Simulation summary

1. Mo3WTe4Se4 (Pm): rev-vdW-DF2 me* 0.49 m0
2. Fe1 Mn1 V4 W2 (Pmm2): DFT-r2SCAN (remark: doubtful: the cells may be in different spin or electronic states, so their differences needn't come from the stated change) net magnetization 0.1 Bohr magnetons per atom
3. Hf1 Se4 V1 (P-3m1), periodic 1/1 multilayer: PBEsol+DMFT calculated E_gap 0.0 eV
4. Hf1 Nb4 Ti1 (C2/m), periodic 2/2 multilayer: DFT-HSE06 (remark: doubtful: the cells may differ in a second way, such as a distortion that only some of them made, so their differences needn't come from the stated change) density of states within about 0.4 eV of the Fermi energy 0.935 states/eV per atom